{"formula": "Ir5Mo", "sg": "#65", "case": "external pressure of 8 GPa", "xc": "GAM", "calculated band gap [eV]": 0.00}
{"formula": "AuNiTi2", "sg": "#99", "xc": "DFT (PBEsol)", "Debye temperature from elastic constants [K]": 350.7}
{"formula": "CuNa2RbO2", "sg": "#139", "xc": "DFT (PBEsol)", "remark": "without LO-TO splitting", "highest Γ-point phonon frequency [1/cm]": 619}
{"formula": "Zn2Hg2MgS5", "sg": "#119", "xc": "HSE06 hybrid DFT", "calculated band gap [eV]": 1.69}
{"formula": "ordered SnS1.5Se0.5", "sg": "#6", "xc": "rVV10", "cell volume per atom [A^3/atom]": 24.5}
{"formula": "Hf4AlB2Te", "sg": "P-6m2", "case": "on the lattice of Hf4AlC2Te", "xc": "LAK", "calculated band gap [eV]": 0.00}
{"formula": "TlNa2PS4", "sg": "#121", "xc": "HSE06 hybrid DFT", "ΔE_f [eV/atom]": -0.80}
{"formula": "SnCdTe2", "sg": "#166", "xc": "BEEF-vdW", "density of states within about 0.2 eV of the Fermi energy [states/eV per atom]": 0.172}